First-principles data

Crystal  Case  Method  Remark  (+1/0) donor level above the valence band [eV]  (+1/0) donor level below the conduction band [eV]
ferroelectric LiNbO3  manganese at the lithium position  DD-RSH-CAM  less sure for a partly filled d or f shell; a less sure level; this method missed its lab check  5.30  0.89